First-principles data

Calculations on As2 Ga4 In1 P3 [R3m, No. 160] with GFN1-xTB (tight binding) yield a wavenumber of the lowest-lying optical phonon at the Brillouin zone centre (negative if imaginary) of 33.00 cm^-1. Calculations on strontium hafnium phosphide (SrHfP2) [R-3m, No. 166] with DFT (PBEsol) (remark: without LO-TO splitting) yield a highest Γ-point phonon frequency of 326 cm^-1. With PET-OMat-S (machine-learned potential), we obtain for intermetallic LaSc2Ga2 [I4/mmm, No. 139] a cell volume per atom of 24.4 Å³ per atom. With DFT (PBEsol), we obtain for GaP2 [Pa-3] (on the lattice of SiP2) a calculated bandgap energy of 0.00 eV. With r2SCAN+rVV10, we obtain for gallium tantalate [C2/m, No. 12] a hole effective mass m_h* harmonically averaged over directions of 2.586 m_0. With hybrid DFT (HSE06), we obtain for SrMgGa3 [I-4m2] a density of states within about 0.2 eV of the Fermi energy of 0.219 states/eV per atom, a modulus of rigidity (Hill average) of 39.40 GPa, an aggregate Young's modulus Y (VRH) of 93.28 GPa, an elastic constant C11 of 88.32 GPa, an elastic constant C12 of 30.14 GPa and an elastic constant C13 of 24.66 GPa. Calculations on ordered ZnSe0.5Te0.5 [I-42d, No. 122] with DFT (PBEsol) (remark: doubtful) yield an average electronic part of the relative permittivity of 8.352, a lattice thermal conductivity (κ_xx + κ_yy + κ_zz)/3 at 300 K of 10.73 W m-1 K-1, a κ_lat ⊥ c at 300 K of 10.73 W m-1 K-1, a c-axis phonon thermal conductivity κ_ph at T = 300 K of 10.74 W m-1 K-1, an average lattice thermal conductivity of the isotopically pure crystal at 300 K of 11.12 W m-1 K-1 and a static refractive index n(0) averaged over directions of 2.890. With DFT (PBEsol), we obtain for Au2AgSn [I-4m2] (remark: without LO-TO splitting) a highest Γ-point phonon frequency of 139 cm^-1. Calculations on beryllium gallium aluminum telluride (BeGaAlTe4) [I-4, No. 82] ((001) biaxial strain, ε_∥ = +1.6%, ε_⊥ = 0) with evGW0@r2SCAN yield a calculated bandgap energy of 2.22 eV. With rSCAN, we obtain for Cs2 H6 Si1 [Fm-3m, No. 225] an electron effective mass m* of 0.43 m_0. With DFT (r2SCAN), we obtain for intermetallic MoPt3 [P4/mmm, No. 123] an ab-plane ρ × λ of 5.336 10⁻¹⁶ Ω m² and an out-of-plane (c-axis) ρλ product of 11.33 10⁻¹⁶ Ω m². With DFT (r2SCAN), we obtain for intermetallic Sc3Pt2Al [Immm, No. 71] ((001) biaxial strain, ε_∥ = -3%, ε_⊥ = 0) a density of states within about 0.2 eV of the Fermi energy of 0.566 states/eV per atom, a ΔE vs. the undeformed cell of 28.39 meV atom⁻¹ and an average in-plane stress (σ_xx + σ_yy)/2 (tensile > 0) of -8.719 GPa. With DFT (LDA), we obtain for cadmium mercury zinc telluride (CdHgZn2Te4) [Cm, No. 8] an electron effective mass m* of 0.04 m_0. Calculations on niobium tungsten sulfide (NbW3S8) [R-3m, No. 166] with SevenNet-0 (machine-learned potential) (remark: doubtful: it includes the strain energy of another functional's geometry) yield a formation enthalpy of -0.84 eV atom⁻¹. Calculations on ordered Sn0.5Si0.5O2 [P6_3, No. 173] with r2SCAN+D3(BJ) yield a calculated bandgap energy of 3.80 eV. As measured, Li3Sb (Fm-3m) has a band gap of 1.25 eV (β). Calculations on β-lithium antimonide with hybrid DFT (HSE06) yield a calculated bandgap energy of 1.21 eV.